DFT results

crystal & symmetry & case & functional & result \\
\hline
LaSnSbO6 & P312 & - & r2SCAN meta-GGA & volume 14.3 Å³ per atom \\
YCoSn & Pnma & - & r2SCAN meta-GGA & magnetisation 0.00 T; size of the spin polarisation at Fermi level 0.00 %; lead of parallel spins over the best other order -55 meV per magnetic atom \\
Sr$_3$Se$_8$ & P2$_1$/c & temperature: 300 & Boltzmann equation in PET-MAD, on a structure that the potential relaxed and DFT didn't & mean width of the phonons, as a share of their frequency, at 300 K by the Boltzmann equation in a learned potential 12.39 % \\
FeBe4 & I4/m & no spin & r2SCAN meta-GGA & calculated band gap 0.09 eV \\